First-principles data

crystal; symmetry; system; functional; remark; result
GaAl3P4; P-43m; Ce on Ga's site, an ordered alloy; r²SCAN with HSE06 band edges; "such peaks were too low in GaN; not checked against measurements"; peak photon energy emitted if electron capture by the +1 charge state is radiative 1.55 eV
InAl3P4; P-43m, No. 215; point defect Mn_i, an ordered alloy; r²SCAN with HSE06 band edges; "a lower state may be missing; such peaks were too low in GaN"; free-to-bound emission peak (radiative hole capture, initial q = +1) 1.29 eV
ferroelectric LiTaO3; R3c, No. 161; point defect Pd_Li; r²SCAN with HSE06 band edges; "a charge may not be stable; such peaks were too low in GaN"; peak photon energy emitted if electron capture by the +2 charge state is radiative 1.74 eV
GeAsSe; Pnna, No. 52; point defect Au_i; r²SCAN+rVV10 with HSE06 band edges; "a lower state may be missing; such peaks were too low in GaN"; free-to-bound emission peak (radiative hole capture, initial q = -1) 1.12 eV
WO3; P21/c, No. 14; point defect Ir_W; r²SCAN with HSE06 band edges; such peaks were too low in GaN; free-to-bound emission peak (radiative hole capture, initial q = -1) 1.20 eV
Zn4SeS3; P-43m; interstitial Co, an ordered alloy; r²SCAN with HSE06 band edges; "a lower state may be missing; such peaks were too low in GaN"; peak photon energy emitted if electron capture by the +2 charge state is radiative 1.78 eV
Mg3CdTe4; P-43m, No. 215; point defect Ge_Mg, an ordered alloy; r²SCAN+rVV10 with HSE06 band edges; such peaks were too low in GaN; peak photon energy emitted if electron capture by the +1 charge state is radiative 1.27 eV
normal spinel MgAl2O4; -; point defect Pb_Al; r²SCAN with HSE06 band edges; "a charge may not be stable; such peaks were too low in GaN; this method missed its lab check on levels"; free-to-bound emission peak (radiative hole capture, initial q = 0) 2.55 eV
bixbyite Dy₂O₃; -; Pt substituting for Dy, 24d Wyckoff site with 6 oxygen neighbors, average site–O distance 2.28 Å; r²SCAN with HSE06 band edges; "a charge may not be stable; such peaks were too low in GaN"; peak photon energy emitted if electron capture by the 0 charge state is radiative 1.42 eV
zinc-blende ZnS; -; point defect Si_S; r²SCAN with HSE06 band edges; "may be too deep; such peaks were too low in GaN"; peak photon energy emitted if electron capture by the +1 charge state is radiative 1.87 eV
MgZnO2; Pmc21, No. 26; point defect Pt_Zn, an ordered alloy; r²SCAN with HSE06 band edges; such peaks were too low in GaN; free-to-bound emission peak (radiative hole capture, initial q = 0) 1.14 eV
α-quartz SiO2; P3221; interstitial P; r²SCAN with HSE06 band edges; "a lower state may be missing; such peaks were too low in GaN"; peak photon energy emitted if electron capture by the +1 charge state is radiative 1.51 eV